{"compound": "(10-11) V4Cr surface", "space_group": "R-3m, No. 166", "system": "film 10.3 angstroms in thickness", "method": "r2SCAN", "average nearest-neighbor distance [angstrom]": 2.416, "slab thickness between the outermost nuclei [angstrom]": 9.209, "shortest nearest-neighbor distance [angstrom]": 2.278}
{"compound": "Hf3Se4Te2", "space_group": "C2/m, No. 12", "system": "freestanding sheet, 2-layer stack", "method": "HSE06+D3", "average nearest-neighbor distance [angstrom]": 2.705, "z_max − z_min of the atomic positions [angstrom]": 10.18, "mean interlayer distance [angstrom]": 6.595}
{"compound": "(101) Nb5Te4 surface", "space_group": "I4/m, No. 87", "system": "film 13.7 angstroms in thickness", "method": "r2SCAN", "average nearest-neighbor distance [angstrom]": 2.782, "slab thickness between the outermost nuclei [angstrom]": 12.99, "shortest nearest-neighbor distance [angstrom]": 2.681}
{"compound": "(11-20) Mo4GaGeC2 surface", "space_group": "P-6m2, No. 187", "system": "film 4.6 angstroms in thickness", "method": "r2SCAN", "average nearest-neighbor distance [angstrom]": 2.185, "slab thickness between the outermost nuclei [angstrom]": 3.359, "shortest nearest-neighbor distance [angstrom]": 1.997}
{"compound": "(10-10) PbCdSe2 surface", "space_group": "P6_3mc, No. 186", "system": "film 11.0 angstroms in thickness", "method": "r2SCAN", "average nearest-neighbor distance [angstrom]": 2.709, "slab thickness between the outermost nuclei [angstrom]": 11.90, "shortest nearest-neighbor distance [angstrom]": 2.542}
{"compound": "MgMnAu2", "system": "(110) film, about 9 Å thick, with Zn for the outermost Mg", "method": "PBEsol", "average nearest-neighbor distance [angstrom]": 2.708, "z_max − z_min of the atomic positions [angstrom]": 6.663, "minimum distance d_min from a substitution site to any atom in the rest of the slab [angstrom]": 2.699}
{"compound": "(11-20) LiTbSe2 surface", "space_group": "R-3m, No. 166", "system": "film 8.1 angstroms in thickness", "method": "PBEsol", "average nearest-neighbor distance [angstrom]": 2.618, "slab thickness between the outermost nuclei [angstrom]": 6.208, "shortest nearest-neighbor distance [angstrom]": 2.534}
{"compound": "(110) HfTi3Pd2 surface", "space_group": "P4mm, No. 99", "system": "film 6.6 angstroms in thickness", "method": "r2SCAN", "average nearest-neighbor distance [angstrom]": 2.656, "slab thickness between the outermost nuclei [angstrom]": 4.568, "shortest nearest-neighbor distance [angstrom]": 2.552}
{"compound": "(110) La5PtZn4 surface", "space_group": "P4/mmm, No. 123", "system": "film 10.4 angstroms in thickness", "method": "r2SCAN", "average nearest-neighbor distance [angstrom]": 3.068, "slab thickness between the outermost nuclei [angstrom]": 8.096, "shortest nearest-neighbor distance [angstrom]": 2.945}
{"compound": "(110) TiNbCN surface", "space_group": "C2/m, No. 12", "system": "film 7.8 angstroms in thickness", "method": "r2SCAN", "average nearest-neighbor distance [angstrom]": 2.025, "slab thickness between the outermost nuclei [angstrom]": 6.966, "shortest nearest-neighbor distance [angstrom]": 1.964}
{"compound": "Sb3AsS6", "space_group": "P2_1/m, No. 11", "system": "freestanding sheet, 1 ML", "method": "rVV10", "average nearest-neighbor distance [angstrom]": 2.463, "z_max − z_min of the atomic positions [angstrom]": 10.51, "length of lattice vector a [angstrom]": 3.746, "length of lattice vector b [angstrom]": 11.31}
{"compound": "(001) CuWO4 surface", "space_group": "P2_1/c, No. 14", "system": "film 10.5 angstroms in thickness", "method": "HSE06", "remark": "not the ground state", "average nearest-neighbor distance [angstrom]": 1.813, "slab thickness between the outermost nuclei [angstrom]": 9.992, "shortest nearest-neighbor distance [angstrom]": 1.754}
{"compound": "(100) Y5SiSe5 surface", "space_group": "C2/m, No. 12", "system": "film 12.1 angstroms in thickness", "method": "r2SCAN", "average nearest-neighbor distance [angstrom]": 2.815, "slab thickness between the outermost nuclei [angstrom]": 10.58, "shortest nearest-neighbor distance [angstrom]": 2.730}
{"compound": "powellite (CaMoO4)", "system": "(001) slab, film 8.5 angstroms in thickness", "method": "r2SCAN", "average nearest-neighbor distance [angstrom]": 1.877, "slab thickness between the outermost nuclei [angstrom]": 7.550, "shortest nearest-neighbor distance [angstrom]": 1.753}
{"compound": "Mo2S2SeTe", "space_group": "C2/m", "system": "sheet, 1 layer", "method": "HSE06+D3", "average nearest-neighbor distance [angstrom]": 2.452, "z_max − z_min of the atomic positions [angstrom]": 3.624, "length of lattice vector a [angstrom]": 3.254, "length of lattice vector b [angstrom]": 5.592}
{"compound": "(100) W4Mn surface", "space_group": "I4/m, No. 87", "system": "film 10.3 angstroms in thickness", "method": "r2SCAN", "average nearest-neighbor distance [angstrom]": 2.647, "slab thickness between the outermost nuclei [angstrom]": 9.494, "shortest nearest-neighbor distance [angstrom]": 2.521}
{"compound": "(10-10) Y3Co2 surface", "space_group": "P-3m1, No. 164", "system": "film 11.9 angstroms in thickness", "method": "PBEsol", "average nearest-neighbor distance [angstrom]": 2.616, "slab thickness between the outermost nuclei [angstrom]": 10.07, "shortest nearest-neighbor distance [angstrom]": 2.437}
{"compound": "(10-10) Cs4BeP2 surface", "space_group": "R-3m, No. 166", "system": "film 8.6 angstroms in thickness", "method": "HSE06", "average nearest-neighbor distance [angstrom]": 2.831, "slab thickness between the outermost nuclei [angstrom]": 11.13, "shortest nearest-neighbor distance [angstrom]": 1.975}
{"compound": "V4MoPt5", "space_group": "P4/mmm", "system": "(110) surface, 3.8 Å film", "method": "r2SCAN", "average nearest-neighbor distance [angstrom]": 2.510, "slab thickness between the outermost nuclei [angstrom]": 1.842, "shortest nearest-neighbor distance [angstrom]": 2.440}
{"compound": "NbCuSe2", "space_group": "P63mc", "system": "(11-20) surface, 7.0 Å film", "method": "r2SCAN", "average nearest-neighbor distance [angstrom]": 2.396, "slab thickness between the outermost nuclei [angstrom]": 6.099, "shortest nearest-neighbor distance [angstrom]": 2.309}
{"compound": "(11-20) RbLi2InCl6 surface", "space_group": "R-3, No. 148", "system": "film 9.6 angstroms in thickness", "method": "HSE06", "average nearest-neighbor distance [angstrom]": 2.466, "slab thickness between the outermost nuclei [angstrom]": 9.201, "shortest nearest-neighbor distance [angstrom]": 2.266}
{"compound": "(001) TiRh surface", "space_group": "Cmcm, No. 63", "system": "film 8.5 angstroms in thickness", "method": "r2SCAN", "average nearest-neighbor distance [angstrom]": 2.534, "slab thickness between the outermost nuclei [angstrom]": 6.527, "shortest nearest-neighbor distance [angstrom]": 2.473}
{"compound": "(001) AgAl surface", "space_group": "Fd-3m, No. 227", "system": "film 6.0 angstroms in thickness", "method": "r2SCAN", "average nearest-neighbor distance [angstrom]": 2.819, "slab thickness between the outermost nuclei [angstrom]": 4.065, "shortest nearest-neighbor distance [angstrom]": 2.801}
{"compound": "ZrO2", "system": "(110) slab, about 7 Å thick, with tin in place of the outermost zirconium", "method": "PBEsol", "average nearest-neighbor distance [angstrom]": 2.005, "z_max − z_min of the atomic positions [angstrom]": 5.909, "minimum distance d_min from a substitution site to any atom in the rest of the slab [angstrom]": 1.948}